Simulation summary

Fr<sub>2</sub>TlF<sub>5</sub> in P4/mmm by r2SCAN → hole eff. mass (ab plane) 7.8 m₀
Cs<sub>3</sub>Bi<sub>2</sub>F<sub>9</sub> in P321 by r2SCAN → hole eff. mass (ab plane) 1.1 m₀, hole effective mass along [001] 5.8 m₀
Ba<sub>2</sub>PrRuO<sub>6</sub> in C2/m by r2SCAN → effective mass of holes normal to the (100) plane 2.5 m₀, hole effective mass along [001] 5.1 m₀, hole effective mass along the b axis 5.1 m₀
GdBiCuO<sub>4</sub> in I4mm by r2SCAN+rVV10 → hole eff. mass (ab plane) 0.36 m₀
LiSr2CeSe4 in No. 10 by r2SCAN+rVV10 → hole effective mass along the b axis 37 m₀
Rb<sub>3</sub>Pm<sub>2</sub>SmS<sub>6</sub> in C2/m by r2SCAN+rVV10 → hole effective mass along the b axis 0.66 m₀, m*<sub>h</sub>,a 0.66 m₀, out-of-plane hole effective mass (⊥ ab) 3.9 m₀
KClO3 in Pnma by r2SCAN → hole effective mass along the b axis 7.8 m₀, hole effective mass along [001] 9.3 m₀, m*<sub>h</sub>,a 35 m₀
Sr<sub>2</sub>LuOsO<sub>6</sub> in P2<sub>1</sub>/c by r2SCAN → hole effective mass along the b axis 2.0 m₀, m*<sub>h</sub>,a 2.3 m₀
AgBr2Cl in Cm by r2SCAN+rVV10 → hole effective mass along the b axis 0.67 m₀, hole effective mass along [001] 0.91 m₀, effective mass of holes normal to the (100) plane 7.8 m₀
LaPoCl in P4/nmm by r2SCAN+rVV10 → hole eff. mass (ab plane) 0.35 m₀, hole effective mass along [001] 1.6 m₀
TlCuPSe<sub>3</sub> in P2<sub>1</sub>/c by r2SCAN → m<sub>h</sub> at 12° to [001] 2.1 m₀, hole effective mass along the b axis 2.5 m₀, hole effective mass at 12° from the a* axis 3.2 m₀
FrKHfO<sub>3</sub> in Cmcm by r2SCAN → hole effective mass along [001] 0.84 m₀, hole effective mass along the b axis 11 m₀, m*<sub>h</sub>,a 12 m₀
AlVTe<sub>2</sub>O<sub>8</sub> in P2<sub>1</sub>/c by r2SCAN+rVV10 → m* of holes at 9° from the a-axis 5.8 m₀, hole effective mass along the b axis 8.6 m₀, hole mass 9° off the ab-plane normal 10 m₀
NaGdTiO<sub>4</sub> in Pbcm by r2SCAN → hole effective mass along [001] 3.8 m₀, hole effective mass along the b axis 4.3 m₀
PuO(AsO<sub>4</sub>) in C2/c by r2SCAN → m<sub>h</sub> at 19° to [001] 6.5 m₀, hole effective mass along the b axis 11 m₀, hole effective mass at 19° from the a* axis 14 m₀
Pu<sub>4</sub>PCl<sub>5</sub> in C2/m by r2SCAN+rVV10 → hole effective mass along the b axis 0.89 m₀, effective mass of holes in a direction inclined at 5° to [10−1] 14 m₀
RbPb<sub>2</sub>NpBr<sub>8</sub> in P2/m by r2SCAN+rVV10 → effective mass of holes in a direction inclined at 8° to [101] 5.8 m₀, effective mass of holes in a direction inclined at 8° to [10−1] 18 m₀
MgV<sub>3</sub>O<sub>7</sub> in Pnma by r2SCAN+U → hole effective mass along [001] 22 m₀
NpP2O6F2 in C2/m by r2SCAN+rVV10 → hole effective mass along the b axis 1.8 m₀, m*<sub>h</sub>,a 2.2 m₀
RbVO<sub>2</sub>(SO<sub>4</sub>) in P2<sub>1</sub>2<sub>1</sub>2<sub>1</sub> by r2SCAN → hole effective mass along the b axis 23 m₀, m*<sub>h</sub>,a 40 m₀, hole effective mass along [001] 46 m₀
Bi<sub>4</sub>SnTe<sub>7</sub> in P-3m1 by r2SCAN+rVV10 → hole eff. mass (ab plane) 0.28 m₀, hole effective mass along [001] 0.49 m₀
Na<sub>3</sub>FePd<sub>2</sub>O<sub>6</sub> in P-1 by r2SCAN+U → effective mass of holes in a direction inclined at 2° to [1−10] 1.7 m₀, effective mass of holes in a direction inclined at 7° to [110] 9.4 m₀, hole mass 7° off the ab-plane normal 34 m₀
CsPbVS<sub>4</sub> in P2<sub>1</sub>/m by r2SCAN+rVV10 → hole effective mass along the b axis 1.3 m₀, hole effective mass at 7° from the a* axis 2.2 m₀, m<sub>h</sub> at 7° to [001] 3.5 m₀
RaPb(SO<sub>4</sub>)<sub>2</sub> in Pmc2<sub>1</sub> by r2SCAN → hole effective mass along the b axis 9.4 m₀, m*<sub>h</sub>,a 9.6 m₀, hole effective mass along [001] 13 m₀